Calculated properties

## SiS2 (space group P21/c)
rVV10 results
calculated band gap E_g: 2.90 eV

## zinc orthosilicate (space group I-42m)
BEEF-vdW results
calculated minimum direct band gap: 3.275 eV
observed: Zn2SiO4 (willemite, R-3): band gap = 5.4 eV

## trinickel silicide (space group Pm-3m)
MS0 results
near-Fermi-level density of states (DOS, window half-width ≈ 0.4 eV): 0.563 states/eV per atom

## Sb4S3Te3 (space group P2/m), sheet, 1 layer
DFT (LDA) results
conduction band minimum below the vacuum level: 5.11 eV

## (010) In5ZnPd6 surface (space group C2/m), 6.8 Å thick film
DFT-HSE06 results
remark: doubtful: the k-mesh, or the interpolation on it, may be too coarse
work function: 4.39 eV

## SnHgTl2Te4 (space group I-42m)
r²SCAN+rVV10 results
calculated band gap E_g: 0.49 eV

## (10-11) Mg3Ca surface (space group P6_3/mmc), 3.9 Å thick film
DFT-HSE06 results
remark: doubtful
near-Fermi-level density of states (DOS, window half-width ≈ 0.2 eV): 0.522 states/eV per atom

## Ti2Ag3 (space group P4/nmm), (110) surface, 4.7 Å film
DFT-HSE06 results
remark: doubtful: it includes the strain energy of another functional's geometry
surface energy: 1.18 J m⁻²

## elemental bismuth-I
DFT (LDA) results
remark: doubtful
near-Fermi-level density of states (DOS, window half-width ≈ 0.4 eV): 0.272 states/eV per atom

## (10-10) Zn3Rh2IrZr3 surface (space group P-62m), 6.3 Å thick film
DFT-r2SCAN results
work function: 3.82 eV

## La6RhSn2 (space group P-62m), (10-10) surface, 22.0 Å film
DFT-HSE06 results
work function: 2.41 eV

## Bi5TiLa3 (space group P6_3/mcm)
DFT (LDA) results
remark: doubtful
near-Fermi-level density of states (DOS, window half-width ≈ 0.4 eV): 0.427 states/eV per atom

## MgScGa (space group P63/mmc), neutral Ga-on-Sc antisite, 36-atom cell
DFT-PBEsol results
near-Fermi-level density of states (DOS, window half-width ≈ 0.4 eV): 0.400 states/eV per atom

## AlNiSc (space group P31m), Ga at the Al position (Ga_{Al}), 1 of 9 replaced
DFT-PBEsol results
ΔE_sub: -0.15 eV

## BaSiSe3 (space group C2/m), Ga at the Si position (Ga_{Si}), 1 of 8 replaced
PET-MAD-S 1.6 (machine-learned potential) results
ΔE_sub: 0.20 eV

## (101) Mo5Ta4Ti surface (space group P4/mmm), 9.4 Å thick film
DFT-r2SCAN results
work function: 3.87 eV

## Al3Ru2 (space group I4/mmm)
revTPSS results
near-Fermi-level density of states (DOS, window half-width ≈ 0.4 eV): 0.325 states/eV per atom

## TiMoSe4, As substituting for Se (next to 1 Mo and 2 Ti) in a sheet, 6.25% As
DFT (LDA) results
work function: 5.72 eV

## (100) PtIrLaSi2 surface (space group P4/nmm), 6.3 Å thick film
mBEEF results
near-Fermi-level density of states (DOS, window half-width ≈ 0.2 eV): 0.664 states/eV per atom

## VWTa2S8 (space group P-6m2), Bi at the S position (Bi_{S}) (site 4 of 4), 1 of 24 replaced
r²SCAN+D3(BJ) results
near-Fermi-level density of states (DOS, window half-width ≈ 0.4 eV): 0.449 states/eV per atom
highest spin magnetic moment among all atomic sites: 1.011 μB

## (010) Ti2NbHfO8 surface (space group Cmmm), 10.0 Å thick film
HISS results
net magnetic moment μ: 0.08 Bohr magnetons per atom

## Ir5Rh4Co (space group P4/mmm), (110) surface, 7.6 Å film
DFT-PBEsol results
surface energy: 3.14 J m⁻²

## Ir3CoTi4Ge4 (space group Pm)
DFT-PBEsol results
calculated band gap E_g: 0.00 eV

## Ir5W4Ta (space group P4/mmm), neutral W vacancy (V_{W}) (site 2 of 2), 40 atoms per supercell, pure elements as reference
PET-OMAD-S (machine-learned potential) results
formation enthalpy: 2.92 eV